Calculated properties

CoIrSi4 in P4/mmm, (101) surface, 9.6 Å film by vdW-DF (remark: doubtful: it includes the strain energy of another functional's geometry) → surface energy σ 1.13 J/m²
Ag₃Ni(111) surface in Pm-3m, No. 221, 4.5 Å slab by WC (remark: doubtful: it includes the strain energy of another functional's geometry) → surface energy σ 1.17 J/m²
vacancy-ordered double perovskite SnCs₂Cl₆(111) surface in Fm-3m, No. 225, 18.6 Å slab by LDA (remark: doubtful: it includes the strain energy of another functional's geometry) → surface energy σ 0.12 J/m²
FeCrV₂(110) surface in P4/mmm, No. 123, 4.0 Å slab by SevenNet-l3i5 (machine-learned potential) → surface energy σ 2.61 J/m²
vacancy-ordered double perovskite PbCs₂Cl₆(111) surface in Fm-3m, No. 225, 18.8 Å slab by PET-MAD-S 1.6 (machine-learned potential) → surface energy σ 0.09 J/m²
Sn₂Si₃CGe₄(010) surface in Cm, No. 8, 5.8 Å slab by r2SCAN+D3(BJ) (remark: doubtful: it includes the strain energy of another functional's geometry) → surface energy σ 0.98 J/m²
Al₃PAs₂(100) surface in I-4m2, No. 119, 10.0 Å slab by r2SCAN+D3(BJ) (remark: doubtful: it includes the strain energy of another functional's geometry) → surface energy σ 1.06 J/m²
NiSi(010) surface in Pmmn, No. 59, 6.5 Å slab by vdW-DF2 → surface energy σ 1.09 J/m²
Hg₂MgS₂Se(11-20) surface in P3m1, No. 156, 6.3 Å slab by PET-OMAD-S (machine-learned potential) → surface energy σ 0.34 J/m²
Sc5AlN6 in P31m, (10-10) surface, 5.4 Å film by PET-OMat-S (machine-learned potential) → surface energy σ 1.39 J/m²
delafossite CoPdO₂(11-20) surface, 8.6 Å slab by PBE → surface energy σ 1.48 J/m²
HfGeO₄(001) surface in I4₁/a, No. 88, 7.9 Å slab by SevenNet-l3i5 (machine-learned potential) → surface energy σ 0.89 J/m²
Al₂Ga₂N₃As(010) surface in Cm, No. 8, 5.1 Å slab by SevenNet-0 (machine-learned potential) → surface energy σ 0.53 J/m²
CaSrGe(001) surface in Pnma, No. 62, 9.2 Å slab by PBE → surface energy σ 0.59 J/m²
ordered Hg₀.₈Zn₀.₂Se(11-20) surface in R3m, No. 160, 4.3 Å slab by PET-OMat-S (machine-learned potential) → surface energy σ 0.09 J/m²
Al₂Ti₄CN(10-10) surface in P-3m1, No. 164, 5.2 Å slab by PBE (remark: doubtful: it includes the strain energy of another functional's geometry) → surface energy σ 2.36 J/m²
β-MoSi2 in P6222, (0001) surface, 6.6 Å film by LDA → surface energy σ 2.39 J/m²
NiSb2 in Pnnm, (010) surface, 6.3 Å film by r2SCAN → surface energy σ 0.92 J/m²
L12 FePt₃(111) surface in Pm-3m, No. 221, 6.7 Å slab by r2SCAN (remark: not the ground state; doubtful: it includes the strain energy of another functional's geometry) → surface energy σ 1.74 J/m²
Mo₃TiN₂(010) surface in Imm2, No. 44, 4.2 Å slab by r2SCAN → surface energy σ 1.92 J/m²
Al₂InScO₆(10-10) surface in P-3m1, No. 164, 5.6 Å slab by PBEsol → surface energy σ 1.01 J/m²
hcp Rh in P63/mmc, (10-11) surface, 12.3 Å film by PET-OMat-S (machine-learned potential) → surface energy σ 2.11 J/m²
PtCoSi₂(010) surface in Pmc2₁, No. 26, 11.8 Å slab by PW91 (remark: doubtful: it includes the strain energy of another functional's geometry) → surface energy σ 1.97 J/m²
In₂Sc₂YN₅(100) surface in C2/m, No. 12, 18.7 Å slab by r2SCAN → surface energy σ 2.40 J/m²
ordered Hf₀.₇₅Ti₀.₂₅O₂(010) surface in Immm, No. 71, 10.1 Å slab by MACE-MPA-0 (machine-learned potential) → surface energy σ 0.85 J/m²
Ni₂CoSi₆(100) surface in I4/mmm, No. 139, 5.7 Å slab by PBE → surface energy σ 1.50 J/m²
zinc-blende CuCl in F-43m, (110) surface, 16.8 Å film by PBE (remark: doubtful: it includes the strain energy of another functional's geometry) → surface energy σ -0.52 J/m²
ordered Mg₀.₄Cd₀.₄Hg₀.₂Te₀.₂Se₀.₈(100) surface in C2, No. 5, 19.4 Å slab by PET-OMAD-S (machine-learned potential) (remark: doubtful: the cells may differ in a second way, such as a distortion that only some of them made, so their differences needn't come from the stated change) → surface energy σ 0.63 J/m²
Mo₂Nb(100) surface in Fmmm, No. 69, 4.8 Å slab by r2SCAN (remark: doubtful: it includes the strain energy of another functional's geometry) → surface energy σ 3.23 J/m²
monoclinic NaOH(010) surface, 5.1 Å slab by revPBE (remark: doubtful: it includes the strain energy of another functional's geometry) → surface energy σ 0.36 J/m²
AgRu₃(110) surface in P4/mmm, No. 123, 5.7 Å slab by PBE (remark: doubtful: it includes the strain energy of another functional's geometry) → surface energy σ 2.15 J/m²
NbScY₂O₇(010) surface in Cm, No. 8, 4.8 Å slab by SevenNet-l3i5 (machine-learned potential) → surface energy σ 1.26 J/m²